RuNi2Ge6 (space group P-3m1, #164) | WC (remark: doubtful) | density of states within about 0.2 eV of the Fermi level 0.411 states/eV per atom
ZnCdHfGeO6 (space group R3) | DFT (PBE) | lattice constant a 5.344 Å | lattice constant c 13.83 Å | density 7.643 g/cm³ | mean distance to the nearest neighbour 1.986 Å | shortest distance from O to its first shell of neighbours 1.926 Å | longest distance from O to its first shell of neighbours 2.178 Å
Cr2TiS4 (space group C2/m, #12) | SevenNet-0 (machine-learned potential) | volume 17 Å³/atom
ordered ZrS1.75Se0.25 (space group R3m, #160) | DFT (PBE) | elastic Debye temperature 298.3 K